Task: estimate the r²SCAN result for thallium protactinium oxide (TlPaO<sub>3</sub>) (Pm-3m, #221).
Answer: shear modulus 61 GPa and Young's modulus 161 GPa

Q: What does r²SCAN give for cadmium arsenide (CdAs<sub>2</sub>) (I4<sub>1</sub>22, #98)?
A: The shear modulus is 21.9 GPa and the Young's modulus is 56.5 GPa.

Q: What does r²SCAN give for Ti5NbFe4 (P4/mmm)?
A: The shear modulus is 92 GPa and the Young's modulus is 238 GPa.

Q: What does r²SCAN give for ordered Sr<sub>0.25</sub>Ca<sub>0.75</sub>O (R-3m, #166)?
A: The shear modulus is 74 GPa and the Young's modulus is 182 GPa.

Q: What does r²SCAN give for ordered PbTe<sub>0.5</sub>Se<sub>0.5</sub> (R-3m, #166)?
A: The shear modulus is 27.5 GPa and the Young's modulus is 69 GPa.

Q: What does r²SCAN give for magnesium titanium nitride (MgTiN<sub>2</sub>) (R-3m, #166)?
A: The shear modulus is 170 GPa and the Young's modulus is 405 GPa.

Task: estimate the r²SCAN+rVV10 result for In2AlSb3 (Imm2).
Answer: shear modulus 25 GPa and Young's modulus 65 GPa

Q: What does r²SCAN+U give for copper chromium oxide (Cu<sub>6</sub>CrO<sub>8</sub>) (Fm-3m, #225)?
A: The shear modulus is 46 GPa and the Young's modulus is 126 GPa.